cadmium indium selenide (space group P-42m) by HSEsol -> volume per atom 28.2 A^3/atom
ZnFe4F14 (space group C2) by r2SCAN+U -> volume per atom 14.5 A^3/atom